{"compound": "monoclinic ordered Sn0.5GeSi1.5N4", "space_group": "Pm", "method": "HSEsol", "calculated largest spacing between adjacent energy levels near the Fermi level [eV]": 4.017, "calculated HOMO-LUMO gap [eV]": 4.017}
{"compound": "hexagonal MnCoSn", "space_group": "P63/mmc", "method": "GGA-PBEsol", "a-axis length [angstrom]": 4.299, "c [angstrom]": 5.249, "ρ [g/cm³]": 9.192, "mean NN distance [angstrom]": 2.530, "minimum interatomic distance [angstrom]": 2.482, "experiment": "a = 4.258, c = 5.36 Å (Ni2In type, 295 K, X-ray powder diffraction), density 9.17 g/cm³ (Ni2In type, 295 K, X-ray density, X-ray powder diffraction)"}